CuSb(PO4)2 (space group C2/m) / DFT (r2SCAN) / mass density 3.71 g cm⁻³ / formation energy with respect to competing phases 62 meV per atom / atomisation energy per atom 4.83 eV per atom
CrFe$_2$Pd$_4$ (space group C2/m) / DFT (r2SCAN) / mass density 9.86 g cm⁻³ / formation energy with respect to competing phases 11 meV per atom / atomisation energy per atom 4.31 eV per atom / density of states at the Fermi energy 0.62 per eV per atom
TaTe$_2$ (space group C2/m) / r²SCAN+D4 / mass density 8.89 g cm⁻³ / formation energy with respect to competing phases -43 meV per atom / density of states at the Fermi energy 0.28 per eV per atom [experiment: TaTe2 (monoclinic, C2/m): density 9.4 g/cm³ (298 K)]
Ta16Os16Ir16Zn15Al (space group I-43m) / DFT (r2SCAN) / mass density 17.55 g cm⁻³ / formation energy with respect to competing phases 13 meV per atom / atomisation energy per atom 6.67 eV per atom / density of states at the Fermi energy 0.26 per eV per atom
TaWSn (space group P4/nmm) / DFT (r2SCAN) / mass density 14.32 g cm⁻³ / atomisation energy per atom 6.23 eV per atom / density of states at the Fermi energy 0.58 per eV per atom
TlIn$_7$P$_8$ (space group F$\bar{4}$3m) / r²SCAN+rVV10 / mass density 5.06 g cm⁻³
sigma-W$_2$Os / DFT (r2SCAN) / mass density 20.05 g cm⁻³ / formation energy with respect to competing phases 40 meV per atom / atomisation energy per atom 8.00 eV per atom / density of states at the Fermi energy 0.63 per eV per atom
Ga$_2$S$_3$ (space group I4$_1$/amd) / DFT (r2SCAN) / mass density 4.01 g cm⁻³ / formation energy with respect to competing phases 107 meV per atom / atomisation energy per atom 3.59 eV per atom [experiment: Ga2S3 (Cc): cohesive energy 3.92 eV per atom (heats of formation); Ga2S3 (β): density 3.63 g/cm³ (300 K)]
cubic perovskite KNbO$_3$ / DFT (r2SCAN) / mass density 4.68 g cm⁻³ / formation energy with respect to competing phases 9 meV per atom / atomisation energy per atom 5.93 eV per atom [experiment: density 4.634 g/cm³ (cubic perovskite, calculated from crystal structure)]
Hf3Ge (space group I-4) / DFT (r2SCAN) / mass density 12.46 g cm⁻³ / formation energy with respect to competing phases 23 meV per atom / atomisation energy per atom 6.31 eV per atom / density of states at the Fermi energy 0.78 per eV per atom
CuAlO$_2$ (space group P4$_1$2$_1$2) / DFT (r2SCAN) / mass density 4.33 g cm⁻³ / formation energy with respect to competing phases 188 meV per atom / atomisation energy per atom 5.39 eV per atom [experiment: CuAlO2 (delafossite, R-3m): density 5.06 g/cm³]
BN (space group F-43m) / DFT (r2SCAN) / mass density 3.50 g cm⁻³ / formation energy with respect to competing phases 59 meV per atom / atomisation energy per atom 6.81 eV per atom [experiment: density 3.49 g/cm³ (zincblende, ceramic, sintered compact), cohesive energy 6.7 eV per atom (zincblende)]
rock-salt SnTe (space group Fm-3m), no spin / r²SCAN+rVV10 / mass density 6.45 g cm⁻³ / atomisation energy per atom 3.27 eV per atom / density of states at the Fermi energy 0.002 per eV per atom [experiment: SnTe (Fm-3m): cohesive energy 568 kJ/mol (heats of formation); SnTe (cubic, Fm-3m): density 6.45 g/cm³]
α-Rh$_2$As / DFT (r2SCAN) / mass density 10.11 g cm⁻³ / formation energy with respect to competing phases -120 meV per atom / atomisation energy per atom 5.10 eV per atom / density of states at the Fermi energy 0.34 per eV per atom
NiBi$_3$ (space group Pnma) / DFT (r2SCAN) / mass density 10.31 g cm⁻³ / atomisation energy per atom 2.85 eV per atom / density of states at the Fermi energy 0.579 per eV per atom [experiment: density 10.9 g/cm³ (single crystal, X-ray density, X-ray diffraction)]
tetragonal Ni1 O6 Ru1 Sr2 (space group No. 87) / DFT (r2SCAN) / mass density 6.05 g cm⁻³ / formation energy with respect to competing phases 43 meV per atom / atomisation energy per atom 5.17 eV per atom / density of states at the Fermi energy 0.56 per eV per atom
orthorhombic Ag1 As2 Ba2 Cu1 (space group No. 51) / r²SCAN+rVV10 / mass density 6.33 g cm⁻³ / formation energy with respect to competing phases 7 meV per atom / atomisation energy per atom 3.90 eV per atom
ScZrBS$_2$ (space group P3m1) / DFT (r2SCAN) / mass density 3.49 g cm⁻³ / atomisation energy per atom 5.39 eV per atom / density of states at the Fermi energy 0.473 per eV per atom
SrCaTeSe (space group R3m) / r²SCAN+rVV10 / mass density 4.46 g cm⁻³ / formation energy with respect to competing phases 42 meV per atom / atomisation energy per atom 4.49 eV per atom
Mn2Ru3Sn (space group P-3m1) / DFT (r2SCAN) / mass density 10.16 g cm⁻³ / formation energy with respect to competing phases 33 meV per atom / atomisation energy per atom 4.92 eV per atom / density of states at the Fermi energy 0.70 per eV per atom
KTaB$_2$O$_6$ (space group Pna2$_1$) / DFT (r2SCAN) / mass density 4.25 g cm⁻³ / formation energy with respect to competing phases 10 meV per atom / atomisation energy per atom 6.60 eV per atom
Sn$_2$ClF$_5$ (space group P1) / r²SCAN+rVV10 / mass density 4.55 g cm⁻³ / formation energy with respect to competing phases 21 meV per atom / atomisation energy per atom 3.98 eV per atom
K7Sc8SbSe18 (space group C2/m) / r²SCAN+rVV10 / mass density 3.93 g cm⁻³ / formation energy with respect to competing phases 16 meV per atom / atomisation energy per atom 4.39 eV per atom
K$_2$TiO$_2$(O$_2$) (space group C2/c) / DFT (r2SCAN) / mass density 3.05 g cm⁻³ / formation energy with respect to competing phases 19 meV per atom / atomisation energy per atom 4.80 eV per atom
MnUO4 (space group Cmmm) / r²SCAN+U / mass density 7.54 g cm⁻³ / formation energy with respect to competing phases -19 meV per atom [experiment: MnUO4 (Imma): density 7.57 g/cm³ (X-ray density)]
Tl$_2$HfO$_3$ (space group Pnma) / r²SCAN+rVV10 / mass density 8.47 g cm⁻³ / formation energy with respect to competing phases 88 meV per atom / atomisation energy per atom 5.51 eV per atom
Cu$_{11}$Hg$_6$ZnSn$_5$BTe$_{24}$ (space group P1) / DFT (r2SCAN) / mass density 6.59 g cm⁻³ / formation energy with respect to competing phases 27 meV per atom / atomisation energy per atom 2.75 eV per atom / density of states at the Fermi energy 0.01 per eV per atom
KBiS$_2$ (space group C2/m) / DFT (r2SCAN) / mass density 4.85 g cm⁻³ / formation energy with respect to competing phases 59 meV per atom / atomisation energy per atom 3.13 eV per atom
Cs2HfW3O12 (space group P4332) / DFT (r2SCAN) / mass density 6.96 g cm⁻³ / formation energy with respect to competing phases -12 meV per atom / atomisation energy per atom 6.30 eV per atom
K$_3$Fe$_6$Co$_{18}$GeP$_{14}$ (space group Cmm2) / DFT (r2SCAN) / mass density 5.77 g cm⁻³ / formation energy with respect to competing phases 83 meV per atom / atomisation energy per atom 4.36 eV per atom / density of states at the Fermi energy 0.49 per eV per atom
Sn5Sb2Te2 (space group P-3m1) / r²SCAN+rVV10 / mass density 6.64 g cm⁻³ / formation energy with respect to competing phases 14 meV per atom / atomisation energy per atom 3.19 eV per atom / density of states at the Fermi energy 0.16 per eV per atom
SiAsSe (space group C2) / r²SCAN+rVV10 / mass density 4.01 g cm⁻³ / formation energy with respect to competing phases 8 meV per atom / atomisation energy per atom 3.83 eV per atom